## HgZn2S2Te (space group P3m1), neutral S-on-Hg antisite, 24-atom cell
r2SCAN meta-GGA results
mean outward shift of the defect site's first shell of neighbours: -0.077 Å
largest shift of a host atom: 0.646 Å

## tetragonal ordered In$_{0.8}$Ga$_{0.2}$P$_{0.8}$As$_{0.2}$ (space group I$\bar{4}$m2)
DFT (PBEsol) results
lowest optical phonon at the zone centre (negative if imaginary): 45.79 cm⁻¹